compound; symmetry; case; functional; result; observed
NbRh; No. 51; Co substituting for Rh (Co_Rh) (site 2 of 2), 1 in 12; BEEF-vdW; density of states within about 0.4 eV of the Fermi energy 0.938 states/eV per atom; -
Ga4N3As; No. 6; neutral vacant As site (Va_As) (site 1 of 2), 32-atom cell; DFT-PBEsol; density of states within about 0.4 eV of the Fermi energy 0.062 states/eV per atom; -
Ti2NbSn; No. 123; neutral vacant Sn site (Va_Sn), 32-atom cell; DFT-r2SCAN; density of states within about 0.4 eV of the Fermi energy 0.953 states/eV per atom; -
FrGaP; No. 71; -; BEEF-vdW; density of states within about 0.4 eV of the Fermi energy 0.211 states/eV per atom; -
U3Bi4; I-43d; -; DFT (LDA); "density of states within about 0.4 eV of the Fermi energy 2.965 states/eV per atom; spin polarization ratio near the Fermi energy 81.91 %; largest local spin magnetic moment μ_spin 1.912 μB"; ordered moment = 2.31 μB (Th3P4 type, for U, U5-6 sites, net moment along [001])
Cu5SnAs; No. 123; neutral vacant As site (Va_As), 28-atom cell; DFT-PBEsol; density of states within about 0.4 eV of the Fermi energy 0.291 states/eV per atom; -
ZrZnInAl; No. 47; Ag substituting for In (Ag_In), 1 in 8; HSE12s; density of states within about 0.4 eV of the Fermi energy 0.246 states/eV per atom; -
AgCu3Al2; No. 156; neutral vacant Cu site (Va_Cu) (site 3 of 3), 54-atom cell; DFT-r2SCAN; density of states within about 0.4 eV of the Fermi energy 0.286 states/eV per atom; -
Fe8Al7Pt; No. 227; far pair; DFT-r2SCAN; "density of states within about 0.4 eV of the Fermi energy 0.904 states/eV per atom; spin polarization ratio near the Fermi energy -62.27 %; total magnetic moment per cell 32.78 μB; largest local spin magnetic moment μ_spin 2.283 μB"; -
Ta4C2SeS3; No. 6; -; OFR2; density of states within about 0.4 eV of the Fermi energy 0.252 states/eV per atom; -
Pd6InSb; No. 187; -; DFT-PBEsol; density of states within about 0.4 eV of the Fermi energy 0.469 states/eV per atom; -
CaIrSn; No. 157; neutral vacant Ir site (Va_Ir) (next to 3 Ca and 6 Sn), 27-atom cell; DFT-r2SCAN; density of states within about 0.4 eV of the Fermi energy 0.538 states/eV per atom; -
Nb2Mo2S7Se; P3m1; neutral S vacancy (site 6 of 7), 36-atom cell; HSE06+D3(BJ); density of states within about 0.4 eV of the Fermi energy 0.307 states/eV per atom; -
SrRu2IrGa4; No. 166; neutral vacant Sr site (Va_Sr), 32-atom cell; DFT-PBEsol; density of states within about 0.4 eV of the Fermi energy 0.558 states/eV per atom; -
LaTiO3; No. 167; N substituting for O (N_O), 1 in 18; DFT-r2SCAN; density of states within about 0.4 eV of the Fermi energy 0.432 states/eV per atom; -
Zr3TaN2; No. 63; -; DFT-HSE06; density of states within about 0.4 eV of the Fermi energy 0.337 states/eV per atom; -
ordered Ge0.5Si6.5C; No. 8; -; SG4; density of states within about 0.4 eV of the Fermi energy 0.129 states/eV per atom; -
Ti2RhNiSb2; No. 160; -; HISS; density of states within about 0.4 eV of the Fermi energy 0.422 states/eV per atom; -
La3CdO4; No. 221; P substituting for O (P_O) (next to 6 La), 12.5% P; DFT-PBEsol; density of states within about 0.4 eV of the Fermi energy 0.348 states/eV per atom; -
Y2Ge; No. 157; neutral vacant Y site (Va_Y) (12-fold site), 27-atom cell; HISS; density of states within about 0.4 eV of the Fermi energy 0.735 states/eV per atom; -
SrInBi2; No. 123; neutral native In interstitial (In_i), 32-atom cell; DFT-HSE06; density of states within about 0.4 eV of the Fermi energy 0.394 states/eV per atom; -
LaAu3As2; No. 2; Zr substituting for La (Zr_La), 1 in 4; DFT-HSE06; density of states within about 0.4 eV of the Fermi energy 0.197 states/eV per atom; -
CdSn3Se4; No. 123; Bi substituting for Sn (Bi_Sn) (site 2 of 2), 1 in 12; rMGGAC; density of states within about 0.4 eV of the Fermi energy 0.179 states/eV per atom; -
YCuSi; No. 194; neutral native Y interstitial (Y_i), 24-atom cell; DFT (LDA); density of states within about 0.4 eV of the Fermi energy 0.493 states/eV per atom; -
Sc5SiTe5; No. 2; Se substituting for Te (Se_Te) (site 3 of 3), 1 in 15; DFT-r2SCAN; density of states within about 0.4 eV of the Fermi energy 0.301 states/eV per atom; -
Ni8P; I4/mmm; -; DFT (LDA); "density of states within about 0.4 eV of the Fermi energy 1.431 states/eV per atom; spin polarization ratio near the Fermi energy -22.73 %; largest local spin magnetic moment μ_spin 0.285 μB"; -
TaV3Mo4; No. 47; Ti substituting for vanadium (Ti_V) (site 1 of 2), 1 in 12; r2SCAN+SOC; density of states within about 0.4 eV of the Fermi energy 0.868 states/eV per atom; -
Zr3TiMo2N6; No. 2; neutral Mo-on-Zr antisite (Mo_Zr) (site 2 of 2), 36-atom cell; DFT-PBEsol; density of states within about 0.4 eV of the Fermi energy 0.419 states/eV per atom; -
Sc3Cu7Zn2; No. 12; neutral vacant Sc site (Va_Sc) (16-fold site), 36-atom cell; DFT-PBEsol; density of states within about 0.4 eV of the Fermi energy 0.643 states/eV per atom; -
CoPtIr2Ge2Si6; No. 6; -; r2SCAN+rVV10; "density of states within about 0.4 eV of the Fermi energy 0.263 states/eV per atom; energy relative to the composition-weighted average of CoIrGeSi3 and PtIrGeSi3 in their R3m forms 8.494 meV/atom"; -
YMn2Ge2; No. 139; neutral vacant Ge site (Va_Ge), 25-atom cell; DFT (LDA); "density of states within about 0.4 eV of the Fermi energy 0.909 states/eV per atom; spin polarization ratio near the Fermi energy -26.27 %; total magnetic moment per cell 33.37 μB; largest local spin magnetic moment μ_spin 3.691 μB"; -
BaPt2Ga2; No. 129; neutral vacant Pt site (Va_Pt) (5-fold site), 30-atom cell; BEEF-vdW; density of states within about 0.4 eV of the Fermi energy 0.523 states/eV per atom; -